| Crystal | Space group | Case | Method | Remark | Static dielectric constant |
|---|---|---|---|---|---|
| Ca₄PI₅ | C2/m | - | DFT-PBEsol | - | 8.7 |
| LuBS3 | C2/m | - | DFT-r2SCAN | - | 13.8 |
| Be₃HgTe₄ | P4̄3m | biaxially strained by +3% in the (110) plane, cell otherwise fixed | DFT-PBEsol | doubtful | 12.2 |
| ordered Na₀.₅Li₀.₅MgI₃ | Cm | - | DFT-r2SCAN | - | 7.4 |
| ordered Mg₀.₅Cd₀.₅HOF | Pm | - | r2SCAN+D3(BJ)-ATM | - | 7.0 |
| MgCu₂SiS₂Se₂ | Fmm2 | - | DFT-PBEsol | doubtful | 9.9 |
| KGeF₃ | P2₁/m | - | DFT-r2SCAN | - | 5.1 |
| ScAlWO₆ | P3̄1c | - | DFT-PBEsol | doubtful: two programs disagree under PBEsol | 38.5 |